Computed values

DFT (r2SCAN) gives monoclinic Na3InO3 (space group P21/c, No. 14) a B0 of 53 GPa.
DFT (r2SCAN) gives monoclinic Al7BN8 (space group Cm, No. 8) a B0 of 221 GPa.
DFT (r2SCAN) predicts that olivine-type Mg2SiS4 (space group Pnma, No. 62) has a B0 of 60 GPa.
DFT (r2SCAN) predicts that Dy2Hg3Sn3 (space group Pmmm) has a B0 of 67 GPa.